Simulation summary

Within HSE06-D3(BJ)//r2SCAN+rVV10, (2,4-dimethylpentadienyl)(ethylcyclopentadienyl)ruthenium adsorbed on SiOCH, modeled as methylated amorphous SiO2 with 2.8 Si-CH3 and 1.4 OH per nm² (1.45 nm² cell) (remark: not checked against measurements; one patch of a glass that a learned potential made; the slab may have a lower form) is found to have a molecular adsorption energy (negative if bound) of -1.04 eV.
3C-SiC (F-43m) with B on 3.7% of the Si sites (1.8×10²¹ cm⁻³) (periodic array of neutral dopants, at the undoped r2SCAN lattice, no spin-orbit coupling) was studied in TASK on r2SCAN geometries (remark: not checked against measurements), where its shift of the valence band edge on doping (aligned at the host's cores) equals 0.192 eV, its spectral weight kept by the valence band edge equals 95 %, its share of the valence band edge on B equals 1.9 %, its shift of the conduction band edge on doping (aligned at the host's cores) equals 0.154 eV, its spectral weight kept by the conduction band edge equals 100 % and its share of the conduction band edge on B equals 0.7 %.
An O atom (bonded to 1 Ti at 1.98 Å and 2 Zr at 2.04 to 2.17 Å; 2.5 Å from the defect's centre; 1.9 Å into the monoclinic ZrO2(010) from the electrode's outer plane) at an O vacancy (2.0 Å into the monoclinic ZrO2(010) from the electrode's outer plane) in a stack of monoclinic ZrO2(010) slab contacted on both sides by TiN(001), with a surplus of 5.5 O atoms nm⁻² was studied in PBEsol ΔSCF on r2SCAN geometries (remark: atoms' shifts narrowly missed their lab check; one small model of the interface; includes a wider rearrangement of the stack; atoms move off their sites; the defect has rebonded away from its first site; the shift's zero is unsure by a few tenths of an eV), where its core-level O 1s binding-energy shift (relative to the mean line 3 to 5.5 Å from the metal in the monoclinic ZrO2(010) without the defect) equals -0.14 eV, its initial-state part of the O 1s shift (relative to the mean line 3 to 5.5 Å from the metal in the monoclinic ZrO2(010) without the defect) equals 0.14 eV and its final-state (screening) part of the O 1s shift (relative to the mean line 3 to 5.5 Å from the metal in the monoclinic ZrO2(010) without the defect) equals -0.28 eV.
Within r2SCAN ΔSCF, an In atom (with a share of the trapped electrons; neighbours O at 2.14, 2.21, 2.22 and 2.56 Å; nearest metal Ga at 2.65 Å; 1.84 Å from the defect) at an O vacancy (charge 0; the missing O was bonded to 2 In and 1 Ga; nearest metals Ga at 1.8 Å, In at 1.8 Å, In at 2.7 Å, Ga at 2.9 Å and Zn at 3.3 Å) in amorphous InGaZnO4 of low density (5.53 g/cm³) (remark: not checked against measurements; a learned potential made the glass) is found to have a core-level In 3d binding-energy shift (relative to its element's mean in the defect-free film) of -0.54 eV.
Within rev-vdW-DF2//r2SCAN+rVV10, Si(110), with one H on each top Si atom, after adsorbing 4.8 HCl per nm² (1.25 nm² cell) (remark: a rebuilt layer, which a real surface needn't reach; r2SCAN+rVV10 missed its lab check on level shifts) is found to have a shift of the vacuum level from the unmodified surface (against the potential deep in the slab) of 0.79 eV.
Within transition-state theory with Eckart tunneling on PW6B95-D3(BJ)//ωB97X-D3(BJ), the gas-phase abstraction Cu(iPr-amd) + H → Cu(CH3CH(CH3)NC(CH3)NC(CH3)CH3) + H2 (iPr-amd: N,N'-diisopropylacetamidinate) (remark: not checked against measurements; in ωB97M-V at 300 °C it's limited by collisions, so only an upper bound; overstated, as the saddle lies below the reactants) is found to have a log10 of the rate constant in cm³ molecule⁻¹ s⁻¹ (100 °C, high-pressure limit) of -8.7, a log10 of the rate constant in cm³ molecule⁻¹ s⁻¹ (200 °C, high-pressure limit) of -8.6, a log10 of the rate constant in cm³ molecule⁻¹ s⁻¹ (300 °C, high-pressure limit) of -8.6 and a log10 of the rate constant in cm³ molecule⁻¹ s⁻¹ (400 °C, high-pressure limit) of -8.5.
Cu at the Si position in 4H-SiC (4H polytype, charge +1, spin 1, on the hexagonal site of Si, about C1 symmetry, nucleus: Si with 4 C at 1.88 to 1.89 Å, 1.88 Å from the atom with the most spin) was studied in r2SCAN on HSE06 geometries (remark: the isotropic part lacks core polarization), where its isotropic ²⁹Si hyperfine coupling a equals 9.34 MHz and its axial ²⁹Si hyperfine coupling b (A∥ = a + 2b) equals -0.30 MHz.
Within PBE0-D3(BJ)//ωB97X-D3(BJ), gaseous MoO(NMe2) (name: (dimethylamido)oxomolybdenum) (remark: not checked against measurements) is found to have a vertical ionization energy of 7.28 eV, an adiabatic ionization energy of 7.19 eV, a vertical electron affinity of 0.55 eV, an adiabatic electron affinity of 0.62 eV and an anion vertical detachment energy of 0.63 eV.
A freestanding [001]-oriented nanowire, 0.62 nm in diameter, of orthorhombic RhSi in #62 (14 atoms per repeat, as Rh7Si7, 300 K, current along the wire) was studied in PBEsol on rescaled r2SCAN geometries (remark: not checked against measurements), where its ballistic conductance equals 1.06 G₀, its ballistic conductance per cross-sectional area equals 0.276 ×10¹⁵ S/m², its ratio to the bulk's ballistic conductance per area equals 1.15 and its ratio to the bulk's conductivity (at the same constant relaxation time) equals 1.68.
Within r2SCAN+rVV10//rev-vdW-DF2, the reaction Mo(C6H6)* → Mo(cyclo[CCHCHCHCHCH])* + H* on Si-terminated tetragonal MoSi2(112) (remark: this method puts whole depositions too far uphill) is found to have a reaction energy (each species adsorbed separately) of -0.24 eV.
Within PBEsol, a single H adatom on bare rutile TiO2(110) (remark: the same calculation in r2SCAN+rVV10 missed its lab check on barriers; depends on the slab's thickness) is found to have a hopping diffusion barrier in the easiest direction of 0.944 eV and a hopping diffusion barrier in the second easiest direction of 2.022 eV.
Within r2SCAN-D4/SMD//B3LYP-D4, the aqueous cleavage of the Si-O bond of Si(CH3)(OH)2-OSi(OH)3 (a cluster model of a low-k organosilicate) by HF2⁻ (3 further explicit waters, etchant at 1 mol/L, associative path) (remark: this method missed its lab check; in ωB97M-V/SMD it lies below a neighboring minimum, so is no barrier from that side) is found to have a Gibbs energy of the second transition state relative to the separated reactants (H transfer, 25 °C) of 33.0 kJ/mol.
gaseous SrCl2 (name: strontium dichloride) was studied in ωB97M-V//ωB97X-D3(BJ) (remark: not checked against measurements), where its vertical ionization energy equals 10.44 eV, its adiabatic ionization energy equals 9.28 eV, its vertical electron affinity equals 0.83 eV, its adiabatic electron affinity equals 0.97 eV and its anion vertical detachment energy equals 1.11 eV.
O vacancy near the amorphous HfO2/amorphous InGaZnO4 interface (2.0 Å into the amorphous InGaZnO4 from interface 2, total charge 0, reaction: the O vacancy + H2 → 2 H on its cations) was studied in RPBE (remark: one path at one site in one model; not checked against measurements), where its forward barrier equals 0.89 eV, its reverse barrier equals 0.94 eV and its reaction energy (final less initial state) equals -0.05 eV.
conversion of surface-bound cyclo[CCH(O)CHCHCH] to cyclo[CCCH(O)CHCH] by O adatoms, with OH* as co-product, on Ru(10-15) was studied in rev-vdW-DF2 (remark: this method missed its lab check), where its activation barrier from the separately adsorbed reactants equals 1.54 eV.
Within scalar-relativistic r2SCAN, the isolated neutral H–Sc diatomic system (lowest electronic state found, classical scattering by the repulsive part of the potential, H striking Sc at rest, by laboratory energy) (remark: not checked against measurements) is found to have a nuclear stopping cross section (at 102 eV) of 3.56 eV Å², a nuclear stopping cross section (at 307 eV) of 4.66 eV Å², a nuclear stopping cross section (at 1022 eV) of 4.67 eV Å² and a nuclear stopping cross section (at 3067 eV) of 3.70 eV Å².
B-doped 4H-SiC (P6₃mc, 1.0×10²¹ cm⁻³, 2.08% of C sites substituted) (periodic array of neutral dopants, site beside 4 Si (quasi-cubic), at the undoped r2SCAN lattice, site symmetry 3m, no spin-orbit coupling) was studied in r²SCAN (remark: not checked against measurements; another form is close in energy, and other methods may prefer it), where its Fermi level below the valence band edge (undoped host with as many holes in jellium) equals 0.162 eV.
Within PBEsol, cubic HfN in #225 (in shear on (001) along [110], other stresses relaxed) is found to have a true shear stress (at 21% shear strain) of 26.7 GPa, a true shear stress (at 24.5% shear strain) of 29.5 GPa, a true shear stress (at 28% shear strain) of 31.0 GPa, a true shear stress (at 29.8% shear strain) of 31.1 GPa, a true shear stress (at 31.5% shear strain) of 31.0 GPa and a true shear stress (at 33.2% shear strain) of 30.3 GPa.
An O atom (bonded to 3 In at 2.08 to 2.18 Å) in indium gallium oxide (amorphous, 1 In per 1 Ga) (defect-free, quenched sample 1) was studied in HSE06 on r2SCAN geometries (remark: such values missed their lab check; a learned potential made the glass), where its quadrupole coupling C_Q of ¹⁷O equals 4.68 MHz.
the reaction CHF2Br(g) + e⁻ → CHF2⁻(g) + Br(g) was studied in r2SCAN-D4//ωB97X-D3(BJ) (remark: not checked against measurements), where its thermochemical threshold energy at 0 K equals 2.42 eV.
Within ωB97M-V//ωB97X-D3(BJ), the gas-phase dissociation InMe(NEt2) → In(NEt2) + CH3 (remark: not checked against measurements) is found to have a bond dissociation energy at 0 K of 0.79 eV.
Ti on Hf's site in monoclinic HfO2 in P21/c (net spin 1 μB at charge +1 and 0 μB at charge 0) was studied in DD-r2SCAN (remark: from an extrapolated curve; such values missed their lab check), where its relaxation energy (charge +1, from the geometry of charge 0) equals 1.29 eV and its Huang Rhys factor (charge +1, from the geometry of charge 0) equals 36.
Within LAK on r2SCAN geometries, a Ga atom (bonded to 5 O; 3.46 Å from the defect) at interstitial H (charge -1; as a hydroxyl; nearest metals Ga at 2.3 Å, Zn at 2.8 Å, Ga at 3.0 Å, Ga at 3.1 Å and Ga at 3.1 Å) in gallium zinc oxide (amorphous, 5 Ga per 1 Zn) (remark: such values missed their lab check; a learned potential made the glass; metals trap two of the electrons, and in HSE06 such forms are almost never as stable as charge +1) is found to have a quadrupole coupling C_Q of ⁷¹Ga of 13.2 MHz.
P on O's site in α-Al2O3 in R-3c (charge 0, spin 1/2, about C2 symmetry, nucleus: Al with 6 O at 1.86 to 1.97 Å, 4.71 Å from the atom with the most spin, mean of 2 alike) was studied in HSE06 (remark: the isotropic part lacks core polarization), where its principal ²⁷Al hyperfine value (smallest in size) equals 9.62 MHz, its principal ²⁷Al hyperfine value (middle in size) equals 9.65 MHz and its principal ²⁷Al hyperfine value (largest in size) equals 13.5 MHz.